DFT results

* rhombohedral AuGaS$_{2}$ (space group R$\bar{3}$m): PET-OMAD-S (machine-learned potential) atomic volume 19.7 Å3/atom
* HBr phase III (space group Cmc21), at 1 GPa: evGW0@r2SCAN theoretical VBM–CBM gap 8.05 eV
* tetragonal PtCuGa$_{2}$ (space group I$\bar{4}$m2): HSE06 heat of formation -0.44 eV per atom
* NiO2F2 (space group P-1): TASK theoretical VBM–CBM gap 1.07 eV
* La4Y2O9 (space group P-3m1): PBEsol heat of formation -3.49 eV per atom
* PbSbTe3 (space group P21/m): SCAN+rVV10 mean density of states in a window of roughly ±0.2 eV centred on E$_{F}$ 0.441 states/eV per atom
* rhombohedral Ba$_{2}$Co$_{2}$Zn (space group R$\bar{3}$m): LDA mean density of states in a window of roughly ±0.2 eV centred on E$_{F}$ 1.191 states/eV per atom, spin polarisation near the Fermi level -35.08 %, maximum spin magnetic moment on a single atom 1.103 μB
* tetragonal TaGa$_{2}$Al (space group I$\bar{4}$m2): SevenNet-l3i5 (machine-learned potential) bulk modulus K 127 GPa